Computed values

With HSE, we obtain for Y₂Mg [No. 139] (at the lattice parameters of MgLa₂) a second-order elastic constant C13 of 16.54 GPa, a second-order elastic constant C33 of 44.86 GPa, a second-order elastic constant C44 of 36.83 GPa, a Poisson's ratio from the Hill-averaged bulk and shear moduli of 0.133, a longitudinal wave velocity of the polycrystalline aggregate of 4.210 km/s and a transverse wave speed cT in a polycrystalline solid of 2.740 km/s. With r²SCAN+rVV10, we obtain for PdSe [R-3m] a second-order elastic constant C13 of 46.80 GPa, a second-order elastic constant C33 of 72.69 GPa, a second-order elastic constant C44 of 18.34 GPa and a Poisson's ratio from the Hill-averaged bulk and shear moduli of 0.377. With GGA-PBEsol, we obtain for AlPtFe [No. 194] a second-order elastic constant C13 of 91.51 GPa, a second-order elastic constant C33 of 312.7 GPa, a second-order elastic constant C44 of 13.01 GPa, a largest local spin magnetic moment μ_spin of 2.587 μ_B and a Poisson's ratio from the Hill-averaged bulk and shear moduli of 0.401. With GGA-PBEsol, we obtain for Ra₂SH₂ [No. 139] a second-order elastic constant C13 of 21.26 GPa, a second-order elastic constant C33 of 76.99 GPa, a second-order elastic constant C44 of 11.54 GPa, a median energy of optical excitations of 5.745 eV, a Poisson's ratio from the Hill-averaged bulk and shear moduli of 0.310 and a longitudinal wave velocity of the polycrystalline aggregate of 2.982 km/s. With GGA-PBEsol, we obtain for CsNa2SbSe4 [I-42m] a second-order elastic constant C13 of 10.83 GPa, a second-order elastic constant C33 of 20.64 GPa, a second-order elastic constant C44 of 5.79 GPa, a Poisson's ratio from the Hill-averaged bulk and shear moduli of 0.323, a longitudinal wave velocity of the polycrystalline aggregate of 2.693 km/s and a transverse wave speed cT in a polycrystalline solid of 1.377 km/s. With LDA, we obtain for Sr₂SI₂ [No. 166] a second-order elastic constant C13 of 15.91 GPa, a second-order elastic constant C33 of 37.26 GPa, a second-order elastic constant C44 of 12.44 GPa and a Poisson's ratio from the Hill-averaged bulk and shear moduli of 0.270. With HSE, we obtain for Li₂SiSO₆ [No. 146] a second-order elastic constant C13 of 8.08 GPa, a second-order elastic constant C33 of 137.4 GPa, a second-order elastic constant C44 of 23.24 GPa and a Poisson's ratio from the Hill-averaged bulk and shear moduli of 0.255. With GGA-PBEsol, we obtain for ordered Fe₂In₀.₅Ga₀.₅N [No. 187] a second-order elastic constant C13 of 119.0 GPa, a second-order elastic constant C33 of 298.2 GPa, a second-order elastic constant C44 of 73.84 GPa, a largest local spin magnetic moment μ_spin of 0.817 μ_B, a Poisson's ratio from the Hill-averaged bulk and shear moduli of 0.306 and a longitudinal wave velocity of the polycrystalline aggregate of 6.070 km/s. With HSE, we obtain for WCo2Zn [P4/mmm] a second-order elastic constant C13 of 165.8 GPa, a second-order elastic constant C33 of 304.9 GPa, a second-order elastic constant C44 of 157.7 GPa, a Poisson's ratio from the Hill-averaged bulk and shear moduli of 0.269, a longitudinal wave velocity of the polycrystalline aggregate of 5.599 km/s and a transverse wave speed cT in a polycrystalline solid of 3.146 km/s. Calculations on Cu₃AgRh₂ [No. 123] with GGA-PBEsol yield a second-order elastic constant C13 of 174.2 GPa, a second-order elastic constant C33 of 196.3 GPa, a second-order elastic constant C44 of 100.8 GPa, a largest local spin magnetic moment μ_spin of 0.361 μ_B, a Poisson's ratio from the Hill-averaged bulk and shear moduli of 0.368 and a longitudinal wave velocity of the polycrystalline aggregate of 4.903 km/s. With GGA-PBEsol, we obtain for ordered Mg₀.₂₅Zn₀.₇₅S₀.₂₅Te₀.₇₅ [No. 160] a second-order elastic constant C13 of 31.18 GPa, a second-order elastic constant C33 of 95.14 GPa, a second-order elastic constant C44 of 14.86 GPa, a Poisson's ratio from the Hill-averaged bulk and shear moduli of 0.328, a longitudinal wave velocity of the polycrystalline aggregate of 3.916 km/s and a transverse wave speed cT in a polycrystalline solid of 1.983 km/s. With GGA-PBEsol, we obtain for Ga₃Cr [No. 139] (remark: not the ground state) a second-order elastic constant C13 of 65.86 GPa, a second-order elastic constant C33 of 184.3 GPa, a second-order elastic constant C44 of 50.08 GPa, a largest local spin magnetic moment μ_spin of 2.244 μ_B, a Poisson's ratio from the Hill-averaged bulk and shear moduli of 0.279 and a longitudinal wave velocity of the polycrystalline aggregate of 4.928 km/s.